Simulation summary

Calculations on Ba2SrB2O6 (R-3m) with PET-OMAD-S (machine-learned potential) yield an average volume per atom of 14.7 Å3/atom. Calculations on CdAgCu (I4mm) with r²SCAN+SOC yield an average volume per atom of 16.2 Å3/atom. With DFT (PBEsol), we obtain for Ba2TlIO6 (R-3) an average volume per atom of 16.8 Å3/atom. Calculations on Nb₄Rh₄Ga₂BiSb (I-4) with HSEsol yield an average volume per atom of 18.2 Å3/atom. Calculations on Zn5Se2Te3 (R3m) with Stillinger-Weber (force field) yield an average volume per atom of 26.1 Å3/atom. With DFT (r2SCAN), we obtain for Ti4Ta4CrMo (P-1) (-3.6% biaxial strain in the (001) plane) an average volume per atom of 16.0 Å3/atom. Calculations on CaLaPt₄ (Immm) with r²SCAN+SOC yield an average volume per atom of 22.3 Å3/atom. Calculations on CsRbSn2F6 (Amm2) with PET-MAD-S 1.6 (machine-learned potential) yield an average volume per atom of 22.4 Å3/atom. With MACE-MPA-0 (machine-learned potential), we obtain for CaIrRhO₆ (P312) an average volume per atom of 13.4 Å3/atom. Calculations on Gd2La2ON3 (Pm) with SevenNet-l3i5 (machine-learned potential) yield an average volume per atom of 16.7 Å3/atom. Calculations on ScBiSbInO₆ (R3) with MACE-MPA-0 (machine-learned potential) yield an average volume per atom of 15.2 Å3/atom. With DFT-LDA, we obtain for NOF (P2₁2₁2₁) (at a pressure of 4.5 GPa) an average volume per atom of 9.9 Å3/atom. With DFT-LDA, we obtain for Ca₆S₅ (C2/m) an average volume per atom of 23.7 Å3/atom. With r²SCAN+rVV10, we obtain for InBN₂ (P-4m2) (+1.5% equibiaxial strain in (110)) an average volume per atom of 10.1 Å3/atom. Calculations on WTiZrSnS₈ (P-1) with GFN1-xTB (tight binding) yield an average volume per atom of 19.9 Å3/atom. Calculations on CaPdPtGe₂ (I-4m2) with DFT (PBEsol) yield an average volume per atom of 18.4 Å3/atom.